First-principles data

According to DFT (r2SCAN), Zr3C2N (space group P4/nmm) has a calculated density of 6.76 g/cm³, an E_hull (compound itself excluded from the hull) of 30 meV atom⁻¹, a cohesive energy Ec of 7.52 eV per atom and a total density of states (TDOS) at EF of 0.23 per eV per atom.
At the hybrid DFT (HSE06) level, orthorhombic AlTi4Ge2AsO16 (space group #51) shows a calculated E_gap with SO coupling of 2.79 eV.